According to r²SCAN molecular dynamics, the N PKA in cubic BN [F-43m] (bonded to 4 B, 184-atom cell at 0 K, kicked along [0.17 -1 0.01], 48° from pointing at a bonded neighbour, on a line that passes 0.6 Å from the N atom 3.6 Å ahead) (remark: not checked against measurements; from the kinematics of one head-on collision with a free atom) has a threshold H ion energy for any lasting displacement damage of 113 eV, a threshold He ion energy for any lasting displacement damage of 41.1 eV, a threshold B ion energy for any lasting displacement damage of 28.9 eV, a threshold F ion energy for any lasting displacement damage of 29.1 eV, a threshold Ar ion energy for any lasting displacement damage of 36.9 eV and a threshold As ion energy for any lasting displacement damage of 53.5 eV.
According to r²SCAN molecular dynamics, a recoiling N atom in GaN [P63mc] (wurtzite structure, bonded to 4 Ga, 192-atom cell at 0 K, kicked along [-1 0.57 0.43 0.55], 33° from pointing at a bonded neighbour, on a line that passes 1.1 Å from the Ga atom 1.6 Å ahead) (remark: not checked against measurements; from the kinematics of one head-on collision with a free atom) has a threshold H ion energy for any lasting displacement damage of 65.5 eV, a threshold He ion energy for any lasting displacement damage of 23.7 eV, a threshold B ion energy for any lasting displacement damage of 16.7 eV, a threshold F ion energy for any lasting displacement damage of 16.8 eV, a threshold Ar ion energy for any lasting displacement damage of 21.3 eV and a threshold As ion energy for any lasting displacement damage of 30.9 eV.